{"formula": "InGaZnO4 quenched into the amorphous state at 3 K ps⁻¹", "case": "In atom (bonded to 6 O at 2.06 to 2.36 Å), defect-free, melt-quenched sample 3", "xc": "HSE06 on r2SCAN geometries", "remark": "such values missed their lab check, which had only other elements; a learned potential made the glass; the sign means little, as η is near 1", "¹¹⁵In NMR quadrupolar coupling parameter C_Q [MHz]": 169}
{"formula": "defect complex of an oxygen vacancy and an added fluorine atom near the a-SiO2/a-InGaZnO4 heterointerface", "case": "d_int = 3.3 Å (in a-InGaZnO4, from interface #1)", "xc": "hybrid DFT (HSE06)", "remark": "one site in one model; shallow levels aren't counted", "only stable charge state within the gap of amorphous InGaZnO4 [e]": 1}
{"formula": "ferroelectric Pca2_1 HfO2(001) film sandwiched between Ti-terminated TiN(111) electrodes under short-circuit conditions", "case": "thickness: 6 cation planes, electrodes: TiN (B1) strained to the film, model: abrupt single-domain, P reference: cubic fluorite", "xc": "r2SCAN+rVV10", "remark": "not checked against measurements", "lower principal misfit strain in the electrode fitted to the film (+ tensile, − compressive) [%]": 0.7, "max. principal electrode strain for lattice matching to the film (tensile > 0) [%]": 1.0}
{"formula": "BH3(ads) → BH2(ads) + H(ads) on Mo(110) at a (CH3)3CN precoverage of 1.7 nm⁻²", "case": "A = 1.75 nm²", "xc": "harmonic transition-state theory on r2SCAN+rVV10//rev-vdW-DF2", "remark": "the same calculation in rev-vdW-DF2 missed its lab check on clean surfaces' barriers; any barrier to entering the layer is left out", "log10 of the reactive sticking probability at 300 °C, assuming no blocking by the layer": 0.0}
{"formula": "gallium arsenide", "case": "boron at an interstitial site (B_i), 1E20 defects/cc, defect charge +1, free-carrier scattering off", "xc": "HSE06 (partly with r2SCAN force constants) + T-matrix and Boltzmann transport", "remark": "the same calculation in r2SCAN missed its lab check on dopants that give free carriers; the defect's scattering is probably a little low; from a small supercell, whose images affect the defect strongly", "lattice thermal conductivity at 300 K with a boundary scattering length of 20 nm [W m-1 K-1]": 5.28, "lattice thermal conductivity at 300 K with a boundary scattering length of 100 nm [W m-1 K-1]": 9.56, "lattice thermal conductivity at 300 K with a boundary scattering length of 1000 nm [W m-1 K-1]": 15.8}
{"formula": "reaction CH* → C* + H* on Mo/N-terminated β-Mo2N(001)", "xc": "RPBE//rev-vdW-DF2", "activation energy from the adsorbed reactant [eV]": 0.61}
{"formula": "Sc-doped tetragonal (P42/nmc) ZrO2 with Sc on 6.25% of cation sites and compensating vacancies on 1.56% of O sites", "case": "relaxed lattice parameters and positions (zero stress), one Zr30Sc2O63 SQS, no configurational averaging", "xc": "hybrid DFT (HSE06)", "remark": "not checked against measurements", "mean high-frequency relative permittivity": 4.70}
{"formula": "hafnon (hafnium silicate)", "case": "oxygen divacancy (V_O–V_O), charge -1, spin 1/2, about C1 symmetry, nucleus: O with 1 Si at 1.62 Å and 2 Hf at 2.23 to 2.27 Å, 2.27 Å from the atom with the most spin", "xc": "PBEsol on HSE06 geometries", "remark": "this charge is never the stable one", "¹⁷O isotropic hyperfine coupling constant [MHz]": -21.2, "oxygen-17 anisotropic hyperfine constant b, defined by A∥ = a + 2b [MHz]": -1.65, "electric quadrupole interaction constant eQV_zz/h of O-17 [MHz]": 2.76, "integrated spin magnetization in the atom's Voronoi volume [electrons]": 0.025}